compound, symmetry, functional, result
C38H32As2, C2, r2SCAN+rVV10, average Bader volume per C atom 11.5 Å³; average Bader volume per H atom 7.1 Å³; average Bader volume per As atom 23.5 Å³
RaZrO3, Pm-3m, DFT (r2SCAN), ΔE_hull 0.0 meV atom⁻¹; cohesion energy 6.65 eV atom⁻¹; volumetric mass density 7.93 g cm⁻³; formation enthalpy with spin-orbit coupling -3.518 eV atom⁻¹